First-principles data

With BLYP, we obtain for ordered NaMgP₀.₅Sb₀.₅ in P4mm, tetragonal an average electron effective mass of 0.17 m_0.